Computed values

Task: estimate the r2SCAN meta-GGA result for TlNpMoO6 in P-31c.
Answer: sizes of spin moments (with spin-orbit coupling, Np) 1.62 μB and net spin moment (with spin-orbit coupling) 1.87 μB per formula unit

Q: What does r2SCAN+rVV10 give for CsF·2H2O in Pmc21?
A: The electron mass within layers is 0.49 m_e, the electron density of states mass is 0.50 m_e, the effective density of conduction states at 300 K is 8.9e+18 per cm³, the distance to the next conduction band is 1.61 eV, the hole mass is 12 m_e and the hole mass within layers is 9.5 m_e.

Task: estimate the r2SCAN meta-GGA result for ScHfAg intermetallic in Cmcm.
Answer: energy of formation -0.12 eV per atom

Q: What does r2SCAN meta-GGA give for MoNiP (molybdenum nickel phosphide) in Pnma?
A: The unscreened plasma energy of free electrons is 3.17 eV, the least unscreened plasma energy over polarisations is 3.06 eV, the lowest plasmon is 23.33 eV, the sunlight absorbed by an opaque piece is 46 %, the daylight through a 10 nm film is 22 % and the width of hyperbolic range is 0.00 eV.